First-principles data

## rhombohedral ZnInGaO$_{4}$ (R3m), O vacancy, ordered configuration, O site (1 Ga, 3 Zn neighbors), charge state q = 0, n$_{def}$ = 1 × 10²⁰ cm⁻³, direction-averaged
r2SCAN + T-matrix and Boltzmann transport results
remark: this method missed its lab check; the real, disordered material conducts heat much less well; probably a little high, from the phonon mesh; a lower structure may have been missed; this charge state may not be the stable one
reduction in lattice thermal conductivity at 300 K: 23 %
defect-induced thermal resistivity at 300 K: 12 m K/kW

## CH$_{3}$CH$_{2}$CH$_{2}$* → CH$_{3}$CH$_{2}$CH* + H* on the Al-terminated Al$_{3}$Ta(110) surface
RPBE//rev-vdW-DF2 results
barrier height from the adsorbed reactant to the transition state: 1.81 eV

## gas-phase reaction Al(N(CH3)2)F2 → Al(CH3NCH2)F + HF
RPBE//PBE0-D3(BJ) results
remark: not checked against measurements
reaction enthalpy Δ$_{r}$H at T = 298 K: 323.9 kJ mol⁻¹

## SiH$_{2}$CH$_{3}$ adsorbate on the Si termination of HfSi(210) (axis convention b < c < a)
RPBE//rev-vdW-DF2 results
remark: the same calculation in rev-vdW-DF2 missed its lab check
ΔE$_{form}$ with CH$_{4}$, SiH$_{4}$ and H$_{2}$ gases as the energy reference: -0.15 eV

## Sc-for-W substitution in a freestanding 2H-phase WSe$_{2}$ monolayer
HSE results
remark: such values missed their lab check
charge-state transition level (-/2-) referenced to the VBM: 1.81 eV
charge-state transition level (-/2-) under the CBM: 0.27 eV
position of the -1/-2 defect transition level relative to E$_{vac}$: -3.66 eV

## ZrO$_{2}$:Ca (Pca2₁, 3.12% cation-site substitution, 1.56% of O sites vacant for charge balance), film orientation (111), 0% biaxial strain, Zr$_{31}$CaO$_{63}$ simulation cell, one quasi-random structure
r2SCAN+rVV10 results
density: 5.902 g/cc
effective frequency of the polar phonons: 301 cm-1

## a free-standing (100) film of 6 cation layers cut from polar orthorhombic (Pca21) HfO2, polar axis c, with 4 H2O taken up on each face per 25 Å² cell
r2SCAN+rVV10 results
remark: not checked against measurements
effective CN in cation plane 1, numbered from the surface inward and averaged over both faces: 6.8
effective CN in cation plane 2, numbered from the surface inward and averaged over both faces: 6.8
effective CN in cation plane 3, numbered from the surface inward and averaged over both faces: 6.8

## the reaction Ir(C2H5)Cl2* + H* → IrCl2* + C2H6* on Ir(111)
rev-vdW-DF2 results
remark: this method puts whole depositions too far uphill; a bond is so stretched that an adsorbate may be little more than its pieces
reaction energy for separately adsorbed reactants and products: -0.01 eV

## porous organosilicate glass (SiCOH) with two methyl groups to three Si (modelled as Si27C18O45H54), one HCl molecule, at one cell's bottleneck, centred 3.03 Å from the nearest atom of the undisturbed glass, closest contact H to H 2.36 Å
transition-state theory on r2SCAN+rVV10 results
remark: not checked against measurements; the glass is a bond-switching model; the gas only turns or shifts at the saddle; the top is approximate, as no saddle converged; uncertain by an order of magnitude or more; a real film may be far more permeable
log10 P at 200 °C for that cell (dilute-gas permeability P in mol/(m·s·Pa)): -11.3
log10 P at 400 °C for that cell (dilute-gas permeability P in mol/(m·s·Pa)): -11.7

## the gas-phase dissociation SiMeBr2⁺ → SiMeBr + Br⁺
ωB97M-V//ωB97X-D3(BJ) results
remark: not checked against measurements
0 K dissociation energy: 7.14 eV

## reaction Ti(CH3CH(CH3)O)4(g) + 9/4 [Al(CH3)2Cl]2(g) → Al3Ti(s) + 3/2 AlCl3(g) + 4 CH3C(CH3)O(g) + 3 CH3CCH(g) + 19/2 H2(g)
ωB97M-V with measured sublimation enthalpies and rev-vdW-DF2's formation energy of the solid results
remark: this method missed its lab check
change in enthalpy on reaction, ΔH, at 298 K: 16.60 eV

## Te(SiH$_{3}$)⁻ formation by electron attachment to gas-phase TeH(SiH$_{3}$) with loss of a neutral hydrogen atom
r2SCAN-D4//ωB97X-D3(BJ) results
remark: not checked against measurements
thermochemical threshold E$_{th}$(0 K): 0.31 eV

## SiGe (F-43m) at a substitutional Sb doping level of 8.7×10²⁰ cm⁻³ (Ge-site dopant fraction x = 3.7%), non-SOC calculation, ordered alloy host at its undoped r2SCAN lattice constants, periodic neutral impurity array
LAK on r2SCAN geometries results
remark: not checked against measurements
electron Fermi energy (E$_{F}$ − E$_{c}$) with the donors replaced by host atoms and their electrons compensated by jellium: 0.252 eV

## tetragonal HfO$_{2}$ (P42/nmc) with Si on 12.5% of cation sites in a layer-by-layer filling of adjacent cation planes normal to the polar phase's c axis, Hf$_{28}$Si$_{4}$O$_{64}$ periodic cell, no epitaxial constraint, relaxed lattice
LDA results
remark: the same calculation in r2SCAN+rVV10 missed its lab check; the tetragonal cell is distorted, and is tetragonal only on average
energy relative to the antipolar Pbca phase: -119.2 meV per formula unit

## oxygen interstitial (O_i) in amorphous In-Zn oxide with In:Zn = 1:5, at the position where it settles into a peroxide moiety at charge 0, one O threefold coordinated by Zn at 1.99, 2.01 and 2.30 Å, the other twofold at 1.96 and 2.05 Å
r²SCAN results
remark: a learned potential made the glass; not checked against measurements, and a related check on crystals missed; a single hole may be bound too weakly; one site in one model; in a larger cell the conduction band may take its electrons
U_eff: -0.25 eV

## coherent epitaxial Mg film on W(100)
rev-vdW-DF2 results
remark: the same calculation in r2SCAN+rVV10 missed its lab check on wetting
formation energy per atom of monolayer 1 relative to the unstrained bulk metal (negative = wetting): -1.33 eV
ΔE per atom for adding monolayer 2 from unstrained bulk metal: 0.00 eV
ΔE per atom for adding monolayer 3 from unstrained bulk metal: 0.04 eV
change in surface energy on adding the first monolayer, relative to the bulk metal: -2.12 J m⁻²
E$_{b}$(1 ML) = (E$_{slab}$ + N E$_{atom}$ − E$_{ML}$/slab)/N: 2.70 eV
overlayer-to-subsurface energy difference per atom, E$_{sub}$ − E$_{surf}$, for the first ML capped by one substrate layer: 3.47 eV

## β-Si$_{3}$N$_{4}$(0001) with a mixed termination of 6.0 OH nm⁻² and 6.0 NH nm⁻², etch step (*N)2SiF2 + H2O(g) → (*N)SiF2(OH) + *NH (H2O breaking the Si-N back bond; once the site has reacted with 1 HF; the site also has a dative bond to *NH2), supercell cross-section 1.50 nm²
transition-state theory on HSE06-D3(BJ)//r2SCAN+rVV10 results
remark: r2SCAN+rVV10 missed its lab check on barriers; the surface is metastable, as it has a lower form
log10 of the reaction rate per free site in s⁻¹ from the gas phase at 1 Torr and 250 °C: -2.0
log10 of the reaction rate per free site in s⁻¹ from the gas phase at 1 Torr and 600 °C: -0.6
log₁₀ of the surface reaction rate constant k (s⁻¹) from the adsorbed state at 25 °C: -5.6
log₁₀ of the surface reaction rate constant k (s⁻¹) from the adsorbed state at 250 °C: 1.9
log₁₀ of the surface reaction rate constant k (s⁻¹) from the adsorbed state at 600 °C: 5.9

## pristine Mo(110), MoO2Cl2 adsorbed, simulation cell cross-section 1.12 nm²
transition-state theory on optB88-vdW//r2SCAN+rVV10 results
remark: not checked against measurements; a structure isn't fully relaxed; the adsorbed molecule has a nearly broken bond
Arrhenius parameter E$_{a}$ of molecular desorption at 250 °C: 4.44 eV
log10[k$_{des}$,mol (s⁻¹)] at 150 °C: -35.0
log10[k$_{des}$,mol (s⁻¹)] at 250 °C: -24.9
log10[k$_{des}$,mol (s⁻¹)] at 350 °C: -18.0
log10[k$_{des}$,mol (s⁻¹)] at 450 °C: -13.1

## aqueous Si-Sn scission with HF$_{2}$⁻ as the etching species (SiH$_{2}$(OH)-SnH$_{3}$ cluster for SiGeSn), with 3 extra water molecules treated explicitly, 1 mol L⁻¹ etchant, direct pathway involving no adduct
ωB97M-V/SMD//B3LYP-D4 results
remark: this method missed its lab check; the change with temperature is unreliable
Δ‡G at 80 °C (greatest increase from the reactants or any preceding local minimum): 67.8 kJ mol⁻¹
log10 k (Eyring, per bond, k in s⁻¹, 80 °C, 1 M etchant): 2.8

## CF$_{2}$C(O)O/Ru(0001) adsorption system
RPBE//rev-vdW-DF2 results
remark: the same calculation in rev-vdW-DF2 missed its lab check
ΔE$_{form}$ (ref. H$_{2}$O(g), CH$_{4}$(g), HF(g), H$_{2}$(g)): 5.00 eV

## CHCHCHCHCH/Rh(111) adsorption system
rev-vdW-DF2 results
minimum adsorbate–surface C–Rh distance: 2.01 angstrom
length of the longest C-C bond within the adsorbed species: 1.46 angstrom

## polar orthorhombic Hf$_{0.5}$Zr$_{0.5}$O$_{2}$ (space group 29) with a cation-site Te fraction of 3.12%, zero stress, one Zr$_{16}$Hf$_{15}$TeO$_{64}$ special quasirandom structure (SQS)
r2SCAN+rVV10 results
mean Z* of Te: 5.55 e
mean Z* of Hf: 5.27 e
mean Z* of Zr: 5.34 e
mean Z* of O: -2.66 e

## Si(NH$_{2}$)$_{2}$F-NHSiH$_{3}$ + H2O reaction in aqueous solution (Si–N cleavage, silicon nitride cluster model), associative mechanism, in pure water, 3 extra water molecules treated explicitly
DLPNO-CCSD(T)/CBS//B3LYP-D4 plus ωB97M-V/SMD solvation results
remark: this method missed its lab check
ΔG(INT3, adduct) vs. separated reactants at 25 °C: 33.3 kJ mol⁻¹
ΔG(separated reactants → adduct Int4) at 25 °C: 9.2 kJ mol⁻¹
free energy of the product complex with respect to the isolated reactants at 25 °C: -55.2 kJ mol⁻¹

## one N2 molecule on free-standing graphene with a divacancy whose 4 rim atoms are replaced by O
transition-state theory on RPBE-D3(0) on r2SCAN+rVV10 geometries results
remark: not checked against measurements; rough, by a factor of ten or more; no tunnelling
log10(k/s⁻¹) for crossing the permeation barrier, per pore, from the gas at 1 bar and 25 °C: -76.4
log10(k/s⁻¹) for crossing the permeation barrier, per pore, from the gas at 1 bar and 400 °C: -31.4

## GaAs (F-43m) at a substitutional Si doping level of 8.1×10²⁰ cm⁻³ (Ga-site dopant fraction x = 3.7%), periodic dopants in the neutral charge state, lattice vectors of the r2SCAN-relaxed undoped host, spin-orbit effects omitted
HSE06 on r2SCAN geometries results
remark: this method missed its lab check
theoretical energy gap change due to doping, between the band edges of host character: -0.158 eV

## the reaction cyclo[CCCHCHCH]* → CHCHCCCH* on Co/Si-terminated CoSi(100) precovered with 16.2 Si per nm², 1.17 nm² cell
harmonic transition-state theory on rev-vdW-DF2 results
remark: this method missed its lab check on clean surfaces' barriers; the surface itself rearranges; the layer rearranges into a lower form than its reference; an adsorbed state may be short-lived; the barrier may be far too high, as the path may not begin at the reactant's lowest pose; the layer is metastable
log10 k$_{b}$(300 °C) in s⁻¹, backward reaction: -0.9

## Σ17 (410)[001] symmetric tilt grain boundary in fluorite NiSi2
PBEsol + Landauer transport results
remark: the same calculation in r2SCAN missed its lab check on pure metals' clean boundaries; a lower structure may exist
specific resistance: 3.02 fΩ m²
mean reflection coefficient for electrons: 62.7 %
G/A (Landauer): 0.2080 ×10¹⁵ S/m²

## cubic AuAl$_{2}$ (Fm$\bar{3}$m), point defect N$_{i}$, lowest-energy site, N coordinated by 4 Al and 1 Au, relative to gas-phase N$_{2}$
r²SCAN results
remark: not checked against measurements
heat of solution without zero-point correction: 1.36 eV
solution energy E$_{sol}$ including zero-point energy: 1.36 eV

## otherwise Cl-passivated Si(001)-2×1 surface, reaction Ge2H6(g) → GeH3* + GeH3* (dissociative adsorption) at the two atoms of one dimer (bare Si and bare Si), periodic surface cell, 2.36 nm²
HSE06-D3(BJ)//r2SCAN+rVV10 results
remark: r2SCAN+rVV10 missed its lab check on barriers; a lower path may exist
forward reaction barrier from the adsorbed state: 0.84 eV
TS energy vs. separated reactants: -0.13 eV
reverse barrier height E$_{b}$,rev: 2.76 eV

## neutral Ni atom interacting with a neutral Mo atom in vacuum, lowest-energy electronic solution found, vs. two non-interacting atoms
scalar-relativistic r2SCAN results
remark: not checked against measurements
E$_{int}$ at R = 0.6 Å: 1011.8 eV
E$_{int}$ at R = 0.7 Å: 542.7 eV
E$_{int}$ at R = 0.8 Å: 304.8 eV
E$_{int}$ at R = 0.9 Å: 178.7 eV
E$_{int}$ at R = 1 Å: 107.3 eV
E$_{int}$ at R = 1.1 Å: 64.80 eV

## Br⁻ + LaO⁺ ion-pair channel of gas-phase LaOBr under electron impact
ωB97M-V//ωB97X-D3(BJ) results
remark: not checked against measurements
thermochemical threshold E$_{th}$(0 K): 6.21 eV

## the bcc Mo(110) / 2 atomic planes of hcp Ti(0001) / bcc Mo(110) junction, listed from the bottom up, matched at 15:14:15 surface cells, strained by up to 0.9%, close-packed rows parallel
LAK + Landauer transport results
remark: the same calculation in r2SCAN missed its lab check on sharp joins of pure metals; an idealized interface; a layer is distorted or partly rebuilt
specific resistance: 1.74 fΩ m²
mean reflection coefficient for electrons: 65.7 %
G/A (Landauer): 0.3772 ×10¹⁵ S/m²